DFT results

Crystal & Symmetry & Theory & Remark & Result \\
\hline
Na$_{2}$SnTe$_{4}$U & P2/m & r2SCAN+rVV10 & - & energy of formation -0.9 eV/atom \\
NaTl2PuF6 & C2/m & DFT (r2SCAN) & - & electron density of states mass 0.36 m_e; effective density of conduction states at 300 K 5.4e+18 per cm³; distance to the next conduction band of its spin 0.50 eV; distance to the conduction bottom of the other spin 0.10 eV; hole mass 23 m_e; hole density of states mass 7.6 m_e \\
BaCuLaSi$_{3}$ & Fmmm & DFT (r2SCAN) & - & quadrupole coupling size (La) 8.20 MHz; highest NQR line (La) 1.58 MHz; field gradient Vzz (Cu) 6.52 ×10²¹ V/m²; field gradient's asymmetry (Cu) 0.09; quadrupole coupling size (Cu) 34.7 MHz; highest NQR line (Cu) 17.4 MHz \\
Br$_{2}$CdCl$_{2}$Rb$_{2}$ & I4/mmm & r2SCAN+rVV10 & - & energy of formation -1.8 eV/atom \\
RhPdZn2 & P4/mmm & DFT (r2SCAN) & - & elastic constant (C11) 293 GPa; elastic constant (C12) 99.7 GPa; elastic constant (C13) 148 GPa; elastic constant (C33) 241 GPa; elastic constant (C44) 99.8 GPa; elastic constant (C66) 56.7 GPa \\
N$_{2}$Sc$_{3}$Si & P6$_{3}$/mmc & DFT (r2SCAN) & - & nearest neighbours (Sc–N) 2.19 Å; nearest neighbours (Sc–Si) 2.83 Å \\
Fe$_{2}$RhV & P4/mmm & DFT (r2SCAN) & - & mean Bader charge (V) 1.01 e; mean Bader charge (Fe) 0.05 e; mean Bader charge (Rh) -1.10 e \\
AuInMnTe$_{3}$ & Pnma & r2SCAN+rVV10 & - & site moments (Mn) 4.13 μB \\
As$_{2}$HfSi$_{2}$Ta & P4mm & DFT (r2SCAN) & - & band centre from the Fermi level (filled shells, As 4s) -11.17 eV; electrons per atom (filled shells, As 4p) 3.5; band centre from the Fermi level (filled shells, As 4p) -3.37 eV \\
BaGaSr$_{2}$ & P4/mmm & DFT (r2SCAN) & - & nearest neighbours (Sr–Ga) 3.37 Å; nearest neighbours (Ba–Ba) 3.99 Å \\
Li$_{3}$O$_{8}$TiV$_{3}$ & C2/m & hybrid DFT (HSE06) & - & calculated least direct gap 2.77 eV \\
C$_{13}$H$_{14}$BrNO$_{2}$S$_{2}$ & P$\bar{1}$ & r2SCAN+rVV10 & - & volume 11 Å³/atom \\
Na$_{2}$Rb$_{2}$Te$_{4}$Zr & C222 & r2SCAN+rVV10 & - & mean electron mass 1.90 m_e \\
As$_{4}$HfPd$_{4}$Zr$_{2}$ & Pm & DFT (r2SCAN) & - & volume 18 Å³/atom \\
B$_{5}$H$_{2}$KO$_{9}$ & P2$_{1}$/c & DFT (r2SCAN) & - & field gradient Vzz (K) -1.69 ×10²¹ V/m²; field gradient's asymmetry (K) 1; quadrupole coupling size (K) 2.46 MHz; highest NQR line (K) 1.42 MHz \\
GaSiTe$_{3}$ & P$\bar{3}$1m & r2SCAN+rVV10 & - & gap slope with pressure -106 meV/GPa; calculated gap slope with log volume 2.54 eV; calculated least direct gap slope with log volume 0.87 eV; hydrostatic bulk modulus 23.9 GPa \\
Sr2Ni3PdSb4 & P-4m2 & DFT (r2SCAN) & - & electrons per atom (filled shells, Ni 3d) 9.0; band centre from the Fermi level (filled shells, Ni 3d) -1.76 eV; electrons per atom (filled shells, Pd 4d) 9.4; band centre from the Fermi level (filled shells, Pd 4d) -3.29 eV; electrons per atom (filled shells, Sb 5s) 1.7; band centre from the Fermi level (filled shells, Sb 5s) -9.78 eV \\
AgBr$_{5}$Na$_{4}$ & R$\bar{3}$m & r2SCAN+rVV10 & - & mean Bader charge (Na) 0.87 e; mean Bader charge (Ag) 0.53 e; mean Bader charge (Br) -0.80 e \\
copper dialuminide (CuAl$_{2}$) & I4$_{1}$/amd & DFT (r2SCAN) & - & permittivity at 633 nm (ε1) -23; permittivity at 633 nm (ε2) 33 \\
Tl3HfF7 & R3m & DFT (r2SCAN) & - & gap slope with pressure -60.6 meV/GPa; calculated gap slope with log volume 1.94 eV; calculated least direct gap slope with log volume 0.96 eV; hydrostatic bulk modulus 32.0 GPa \\
SmZn5 & P6/mmm & DFT (r2SCAN) & - & mean Bader charge (Sm) 1.46 e; mean Bader charge (Zn) -0.29 e \\
MgGa5Al & P4/mmm & DFT (r2SCAN) & - & volume 18 Å³/atom \\
BaMg$_{2}$Pd$_{3}$ & P6/mmm & DFT (r2SCAN) & - & calculated band gap 0.0 eV \\
GeSnTe$_{3}$ & P$\bar{3}$1m & r2SCAN+rVV10 & - & unscreened plasma energy of free electrons 2.52 eV; lowest plasmon 16.30 eV; sunlight absorbed by an opaque piece 61 %; daylight through a 10 nm film 36 %; width of hyperbolic range 0.00 eV; mean interband ε2 from 800 to 2500 nm 7.3 \\
Ti$_{3}$Y & P6$_{3}$/mmc & DFT (r2SCAN) & - & energy of formation 0.2 eV/atom \\
MgCuSi₄O₁₀ & P4/ncc & r2SCAN+U & - & volume 12 Å³/atom \\
Ba$_{6}$Bi$_{2}$FN & Fm$\bar{3}$m & r2SCAN+rVV10 & - & calculated band gap with spin-orbit coupling 0.00 eV \\
NaReCl6 & C2/m & r2SCAN+rVV10 & - & nearest neighbours (Re–Cl) 2.29 Å; nearest neighbours (Na–Cl) 2.73 Å \\
FeN$_{3}$Np$_{2}$ & Immm & DFT (r2SCAN) & - & mean Bader basin volume (Fe) 10.7 Å³; mean Bader basin volume (Np) 16.8 Å³; mean Bader basin volume (N) 11.1 Å³ \\
Br$_{6}$Cs$_{2}$ErNa & Fm$\bar{3}$m & hybrid DFT (HSE06) & 4f levels left out & calculated least direct gap 5.63 eV \\
B$_{2}$Ir$_{2}$Sc & I4/mmm & DFT (r2SCAN) & - & nearest neighbours (B–B) 1.98 Å; nearest neighbours (Ir–B) 2.21 Å; nearest neighbours (Sc–Ir) 2.85 Å \\
La$_{3}$Mo$_{2}$O$_{10}$ & P1 & r2SCAN+U & - & hole mass (at 25° from the normal to the ac plane) 4.1 m_e; hole mass (at 45° from a) 44 m_e \\